DFT results

Q: What does r²SCAN+rVV10 shifted to the HSE06 gap give for BiInSnBr6 (P-31c)?
A: The n(0) is 2.30, the high-frequency relative permittivity is 5.27, the refractive index at 589 nm is 2.55, the long-wavelength birefringence is 0.005, the birefringence at 589 nm is 0.126 and the E_onset (direct absorption, α = 1/μm) is 2.19 eV.

Q: What does r²SCAN shifted to the HSE06 gap give for Fr2RbGaF6 (Fm-3m, cubic)?
A: The n(0) is 1.53, the high-frequency relative permittivity is 2.34, the refractive index at 589 nm is 1.54, the νd is 89, the E_onset (direct absorption, α = 1/μm) is 8.30 eV and the calculated optical absorption onset relative to Eg is 0.26 eV.

Task: estimate the r²SCAN+U+rVV10 shifted to the HSE06 gap result for LiTlFeBr4 (I-4, tetragonal).
Answer: n(0) 1.90, high-frequency relative permittivity 3.61, refractive index at 589 nm 1.95, long-wavelength birefringence 0.061, birefringence at 589 nm 0.067 and νd 22

Task: estimate the r²SCAN shifted to the HSE06 gap result for CaY2Si2S8 (Cc, monoclinic).
Answer: n(0) 2.30, high-frequency relative permittivity 5.29, refractive index at 589 nm 2.39, long-wavelength birefringence 0.048, birefringence at 589 nm 0.051 and νd 19